Simulation summary

With PBEsol, Reuss's bound at 300 K, we obtain for Tm4IrHg3 [P4/mmm, tetragonal] a Reuss bulk modulus at 300 K by PBEsol of 89.2 GPa.
Calculations on TbNi2Sn [Fm-3m, cubic] with PBEsol, Reuss's bound at 300 K yield a Reuss bulk modulus at 300 K by PBEsol of 117.7 GPa.
With PBEsol, Reuss's bound at 300 K, we obtain for PaRhPb [F-43m] a Reuss bulk modulus at 300 K by PBEsol of 123.5 GPa.
Calculations on PdAg5CdIn [P4/mmm, tetragonal] with PBEsol, Reuss's bound at 300 K yield a Reuss bulk modulus at 300 K by PBEsol of 108 GPa.
With PBEsol, Reuss's bound at 300 K, we obtain for Ni3Ga4Al3 [Im-3m, cubic] a Reuss bulk modulus at 300 K by PBEsol of 115.6 GPa.
Calculations on La3Se4 [I-43d, cubic] with PBEsol, Reuss's bound at 300 K yield a Reuss bulk modulus at 300 K by PBEsol of 68.7 GPa.
With PBEsol, Reuss's bound at 300 K, we obtain for LaC8 [P6/mmm, hexagonal] a Reuss bulk modulus at 300 K by PBEsol of 143 GPa.
With PBEsol, Reuss's bound at 300 K, we obtain for NiTi2S4 [Fd-3m, cubic] a Reuss bulk modulus at 300 K by PBEsol of 114.5 GPa.
Calculations on Pr3InO [Pm-3m, cubic] with PBEsol, Reuss's bound at 300 K yield a Reuss bulk modulus at 300 K by PBEsol of 76 GPa.
With PBEsol, Reuss's bound at 300 K, we obtain for AlB2-type ZrB2 [P6/mmm, hexagonal] a Reuss bulk modulus at 300 K by PBEsol of 242 GPa. As measured, ZrB2 (P6/mmm) has a bulk modulus of 218 GPa.
Calculations on ErBeSi [P63/mmc, hexagonal] with PBEsol, Reuss's bound at 300 K yield a Reuss bulk modulus at 300 K by PBEsol of 100 GPa.
With PBEsol, Reuss's bound at 300 K, we obtain for Mg3Rh5 [Im-3m] a Reuss bulk modulus at 300 K by PBEsol of 154.1 GPa.
With PBEsol, Reuss's bound at 300 K, we obtain for Zr5Ge3B [P63/mcm, hexagonal] a Reuss bulk modulus at 300 K by PBEsol of 135.8 GPa.
Calculations on TbNi2Ge2 [I4/mmm, tetragonal] with PBEsol, Reuss's bound at 300 K yield a Reuss bulk modulus at 300 K by PBEsol of 126.5 GPa.
With PBEsol, Reuss's bound at 300 K, we obtain for half-Heusler LiCdP a Reuss bulk modulus at 300 K by PBEsol of 56.5 GPa.
Calculations on K2LaBrF4 [P4/mmm] with PBEsol, Reuss's bound at 300 K yield a Reuss bulk modulus at 300 K by PBEsol of 30 GPa.
With PBEsol, Reuss's bound at 300 K, we obtain for NaCl-type TbBi a Reuss bulk modulus at 300 K by PBEsol of 57.9 GPa.
With PBEsol, Reuss's bound at 300 K, we obtain for ThB4 [P4/mbm, tetragonal] a Reuss bulk modulus at 300 K by PBEsol of 202.6 GPa.
With PBEsol, Reuss's bound at 300 K, we obtain for HfTi2N [Cmmm, orthorhombic] a Reuss bulk modulus at 300 K by PBEsol of 152 GPa.
Calculations on Zr3Mo2Al3B [P63/mcm, hexagonal] with PBEsol, Reuss's bound at 300 K yield a Reuss bulk modulus at 300 K by PBEsol of 149 GPa.
Calculations on Cr4AlB4 [Immm] with PBEsol, Reuss's bound at 300 K yield a Reuss bulk modulus at 300 K by PBEsol of 258.4 GPa.
With PBEsol, Reuss's bound at 300 K, we obtain for Ga3Al4Si3As6 [R3m, rhombohedral] a Reuss bulk modulus at 300 K by PBEsol of 71.2 GPa.
With PBEsol, Reuss's bound at 300 K, we obtain for LuCuSi [P63mc, hexagonal] a Reuss bulk modulus at 300 K by PBEsol of 97.7 GPa.
With PBEsol, Reuss's bound at 300 K, we obtain for NaCl-type ErS a Reuss bulk modulus at 300 K by PBEsol of 107.1 GPa. Measurements on it find a bulk modulus of 101.5 GPa (isothermal, static compression).